r2SCAN meta-GGA predicts that YSnSi (space group Cmcm) has a formation energy per atom of -0.6 eV per atom.
r2SCAN meta-GGA predicts that Zn16Ge16AsN31 (space group P1) has a formation energy per atom of -0.3 eV per atom.
r2SCAN meta-GGA gives orthorhombic Al$_7$Ta$_{16}$NbO$_{48}$ (space group Fmmm) a formation energy per atom of -3.0 eV per atom.
r2SCAN meta-GGA predicts that tetragonal Ta$_3$Nb$_2$C$_5$ (space group I4/mmm) has a formation energy per atom of -0.7 eV per atom.
HSE06 hybrid DFT gives monoclinic Ga$_4$Ge$_3$O$_{12}$ (space group C2/m) a formation energy per atom of -1.8 eV per atom.
r2SCAN meta-GGA gives cubic RbThTi$_2$O$_6$ (space group Pm$\bar{3}$m) a formation energy per atom of -3.3 eV per atom.
r2SCAN meta-GGA gives monoclinic La$_2$Gd$_4$O$_9$ (space group C2/m) a formation energy per atom of -3.7 eV per atom.
r2SCAN meta-GGA predicts that RaHfN2 (space group I-42d) has a formation energy per atom of -1.4 eV per atom.
r2SCAN meta-GGA gives orthorhombic Mn$_3$Co$_7$Si$_2$ (space group Immm) a formation energy per atom of -0.3 eV per atom.
r2SCAN meta-GGA gives tetragonal Mg$_2$Ru$_3$Al$_2$ (space group I4/mmm) a formation energy per atom of -0.4 eV per atom.
r²SCAN+rVV10 gives GaMoTe2S (space group R3m) a formation energy per atom of -0.5 eV per atom.
r2SCAN meta-GGA gives trigonal Co$_2$GaGeSb (space group P3m1) a formation energy per atom of 0.1 eV per atom.
HSE06 hybrid DFT gives cubic Zn$_2$Ge$_3$O$_8$ (space group P4$_3$32) a formation energy per atom of -1.7 eV per atom.
HSEsol gives monoclinic Ag$_2$CdSiSe$_3$S (space group Cm) a formation energy per atom of -0.5 eV per atom.
r²SCAN+rVV10 gives monoclinic Ag$_2$CdSnSe$_4$ (space group Pc) a formation energy per atom of -0.4 eV per atom. In experiments on Ag2CdSnSe4 (orthorhombic, Cmc21), the formation enthalpy is -300.8 kJ/mol (298 K, EMF).
GGA-PBEsol predicts that YHf2N3 (space group P-3m1) has a formation energy per atom of -1.9 eV per atom.